Calculated properties

Compound, Case, Theory, Remark, d(Cl–C) for the 2 closest C atoms [Å], Longitudinal force constant ΦL(Cl–C) for the 2 C atoms nearest to Cl [eV/Å²], 3rd to 4th shortest Cl–C interatomic distance [Å], Spring constant for stretching between chlorine and the 3rd to 4th closest carbon atoms [eV/Å²]
cubic diamond (C), "chlorine at a substitutional site, defect charge -1, spin magnetic moment 2 μB", HSE06 hybrid DFT, "from a small supercell, whose images affect the defect strongly", 1.71, 8.1, 2.06, 10.3